Computed values

Compound & Space group & Method & Result \\
\hline
V$_4$InC$_2$Sb & P$\bar{6}$m2 & SevenNet-0 (machine-learned potential) & volume per atom 13.5 Å3/atom \\
Ba$_2$Rh$_4$Ga$_2$AsP & Amm2 & PET-OMat-S (machine-learned potential) & modulus of rigidity (Hill average) 35.49 GPa; isotropic Young's modulus in the Voigt–Reuss–Hill (VRH) scheme 88.88 GPa; highest zone-center phonon frequency of the computed cell 346.8 1/cm; mixing energy relative to BaRh$_2$GaAs and BaRh$_2$GaP in the I4mm structure 1.087 meV atom⁻¹; Poisson's ratio (Hill) 0.252; isotropic aggregate V$_P$ 3.863 km s⁻¹ \\